Simulation summary

| Compound | Symmetry | Method | Result |
|---|---|---|---|
| thallium(I) metaphosphate | P-42₁c | r2SCAN+rVV10 | maximum thickness-extensional electromechanical coupling k_t² 0.1 %; highest longitudinal piezoelectric stress constant 0.09 C/m2; maximum e31,f 0.18 C/m2; (e31,f²/ε)_max 0.2 GPa; hydrostatic piezoelectric charge coefficient 0.0 pC/N |
| Na6ZrO5 | I4mm | r²SCAN | maximum thickness-extensional electromechanical coupling k_t² 4.4 %; d_33,max 6.6 pC/N; highest longitudinal piezoelectric stress constant 0.56 C/m2; maximum e31,f 0.16 C/m2; maximum longitudinal piezoelectric voltage coefficient 91.2 mV m/N; (e31,f²/ε)_max 0.4 GPa |
| Pr₆O₇Se₂ | P31m | r²SCAN | maximum thickness-extensional electromechanical coupling k_t² 4.3 %; d_33,max 6.7 pC/N; highest longitudinal piezoelectric stress constant 0.70 C/m2; maximum e31,f 0.24 C/m2; maximum longitudinal piezoelectric voltage coefficient 60.8 mV m/N; (e31,f²/ε)_max 0.5 GPa |
| zinc-blende lithium fluoride | - | r²SCAN | maximum thickness-extensional electromechanical coupling k_t² 8.1 %; d_33,max 8.0 pC/N; highest longitudinal piezoelectric stress constant 0.59 C/m2; maximum e31,f 0.51 C/m2; maximum longitudinal piezoelectric voltage coefficient 184.0 mV m/N; (e31,f²/ε)_max 7.1 GPa |
| RbGeCl3 | R3c | r2SCAN+rVV10 | maximum thickness-extensional electromechanical coupling k_t² 5.7 %; highest longitudinal piezoelectric stress constant 0.35 C/m2; maximum e31,f 0.62 C/m2; (e31,f²/ε)_max 4.0 GPa; hydrostatic piezoelectric charge coefficient 5.6 pC/N; lowest principal piezoelectric d coefficient (E ∥ polar axis) -19.4 pC/N |
| KNa₂Nb₃O₉ | P3c1 | r2SCAN+rVV10 | maximum thickness-extensional electromechanical coupling k_t² 40.8 %; d_33,max 112.4 pC/N; highest longitudinal piezoelectric stress constant 6.65 C/m2; maximum e31,f 8.95 C/m2; maximum longitudinal piezoelectric voltage coefficient 89.6 mV m/N; (e31,f²/ε)_max 72.0 GPa |
| barium zinc fluoride | Cmc2₁ | r²SCAN | maximum thickness-extensional electromechanical coupling k_t² 5.9 %; d_33,max 12.5 pC/N; highest longitudinal piezoelectric stress constant 0.68 C/m2; maximum e31,f 0.74 C/m2; maximum longitudinal piezoelectric voltage coefficient 132.0 mV m/N; (e31,f²/ε)_max 4.3 GPa |
| sodium tetrathiophosphate | Pmn2₁ | r2SCAN+rVV10 | maximum thickness-extensional electromechanical coupling k_t² 9.6 %; d_33,max 44.7 pC/N; highest longitudinal piezoelectric stress constant 0.42 C/m2; maximum e31,f 0.58 C/m2; maximum longitudinal piezoelectric voltage coefficient 554.4 mV m/N; (e31,f²/ε)_max 6.2 GPa |
| Li₂CdBr₄ | I-42m | r2SCAN+rVV10 | maximum thickness-extensional electromechanical coupling k_t² 4.4 %; d_33,max 12.7 pC/N; highest longitudinal piezoelectric stress constant 0.24 C/m2; maximum e31,f 0.27 C/m2; maximum longitudinal piezoelectric voltage coefficient 259.6 mV m/N; (e31,f²/ε)_max 1.4 GPa |
| B3 lithium chloride | - | r2SCAN+rVV10 | maximum thickness-extensional electromechanical coupling k_t² 4.4 %; d_33,max 10.2 pC/N; highest longitudinal piezoelectric stress constant 0.29 C/m2; maximum longitudinal piezoelectric voltage coefficient 241.0 mV m/N; hydrostatic piezoelectric charge coefficient 0.0 pC/N; highest piezoelectric charge constant in shear 17.7 pC/N |
| Ba₂CaBr₃Cl₃ | P-62m | r2SCAN+rVV10 | maximum thickness-extensional electromechanical coupling k_t² 10.6 %; d_33,max 46.5 pC/N; highest longitudinal piezoelectric stress constant 0.82 C/m2; maximum longitudinal piezoelectric voltage coefficient 263.2 mV m/N; hydrostatic piezoelectric charge coefficient 0.0 pC/N; highest piezoelectric charge constant in shear 93.1 pC/N |
| CsLi₄Cl₅ | Pmc2₁ | r²SCAN | maximum thickness-extensional electromechanical coupling k_t² 12.2 %; d_33,max 31.1 pC/N; highest longitudinal piezoelectric stress constant 0.48 C/m2; maximum e31,f 0.51 C/m2; maximum longitudinal piezoelectric voltage coefficient 408.1 mV m/N; (e31,f²/ε)_max 4.1 GPa |
| BaHSI | R3m | r2SCAN+rVV10 | maximum thickness-extensional electromechanical coupling k_t² 3.1 %; d_33,max 11.8 pC/N; highest longitudinal piezoelectric stress constant 0.20 C/m2; maximum longitudinal piezoelectric voltage coefficient 198.9 mV m/N; hydrostatic piezoelectric charge coefficient 11.0 pC/N; highest piezoelectric charge constant in shear 19.6 pC/N |
| Cs₆CdTe₄ | P6₃mc | r2SCAN+rVV10 | maximum thickness-extensional electromechanical coupling k_t² 15.1 %; highest longitudinal piezoelectric stress constant 0.38 C/m2; maximum e31,f 0.53 C/m2 |
| ZnGaON | Pmn2₁ | r2SCAN+rVV10 | maximum thickness-extensional electromechanical coupling k_t² 3.1 %; d_33,max 5.0 pC/N; highest longitudinal piezoelectric stress constant 0.97 C/m2; maximum longitudinal piezoelectric voltage coefficient 49.4 mV m/N; hydrostatic piezoelectric charge coefficient 0.7 pC/N; highest piezoelectric charge constant in shear 7.9 pC/N |
| Nd3AgSiSe7 | P63 | r2SCAN+rVV10 | maximum thickness-extensional electromechanical coupling k_t² 2.4 %; d_33,max 10.4 pC/N; highest longitudinal piezoelectric stress constant 0.61 C/m2; maximum e31,f 0.61 C/m2; maximum longitudinal piezoelectric voltage coefficient 70.3 mV m/N; (e31,f²/ε)_max 2.7 GPa |
| sodium metatantalate | R3c | r²SCAN | maximum thickness-extensional electromechanical coupling k_t² 10.7 %; d_33,max 25.0 pC/N; highest longitudinal piezoelectric stress constant 4.96 C/m2; maximum e31,f 3.53 C/m2; maximum longitudinal piezoelectric voltage coefficient 26.9 mV m/N; (e31,f²/ε)_max 14.8 GPa |
| BaGeP₂S₆ | Pc | r2SCAN+rVV10 | maximum thickness-extensional electromechanical coupling k_t² 4.3 %; highest longitudinal piezoelectric stress constant 0.44 C/m2; maximum e31,f 0.13 C/m2; (e31,f²/ε)_max 0.2 GPa; hydrostatic piezoelectric charge coefficient 8.6 pC/N; largest squared coupling factor of the thickness-shear mode 2.8 % |
| SrBi₂O₃(TeO₃) | Cmc2₁ | r²SCAN | maximum thickness-extensional electromechanical coupling k_t² 1.8 %; d_33,max 8.3 pC/N; highest longitudinal piezoelectric stress constant 0.61 C/m2; maximum e31,f 0.46 C/m2; maximum longitudinal piezoelectric voltage coefficient 43.4 mV m/N; (e31,f²/ε)_max 1.1 GPa |
| SmInO₃ | P6₃cm | r²SCAN | maximum thickness-extensional electromechanical coupling k_t² 0.0 %; d_33,max 0.6 pC/N; highest longitudinal piezoelectric stress constant 0.08 C/m2; maximum e31,f 0.07 C/m2; maximum longitudinal piezoelectric voltage coefficient 5.4 mV m/N; (e31,f²/ε)_max 0.0 GPa |
| vanadium dioxide fluoride | P1 | r²SCAN | maximum thickness-extensional electromechanical coupling k_t² 53.1 %; d_33,max 54.1 pC/N; highest longitudinal piezoelectric stress constant 2.11 C/m2; maximum longitudinal piezoelectric voltage coefficient 326.5 mV m/N; hydrostatic piezoelectric charge coefficient 38.0 pC/N; highest piezoelectric charge constant in shear 78.0 pC/N |
| zinc monoxide | - | r²SCAN | maximum thickness-extensional electromechanical coupling k_t² 8.0 %; d_33,max 11.9 pC/N; highest longitudinal piezoelectric stress constant 1.29 C/m2; maximum e31,f 1.31 C/m2; maximum longitudinal piezoelectric voltage coefficient 109.8 mV m/N; (e31,f²/ε)_max 18.5 GPa |
| BaTiSi₃O₉ | P-6c2 | r²SCAN | maximum thickness-extensional electromechanical coupling k_t² 0.0 %; d_33,max 0.1 pC/N; highest longitudinal piezoelectric stress constant 0.01 C/m2; maximum e31,f 0.01 C/m2; maximum longitudinal piezoelectric voltage coefficient 0.9 mV m/N; (e31,f²/ε)_max 0.0 GPa |
| Be(OH)F | Cc | r²SCAN | maximum thickness-extensional electromechanical coupling k_t² 15.3 %; highest longitudinal piezoelectric stress constant 0.62 C/m2 |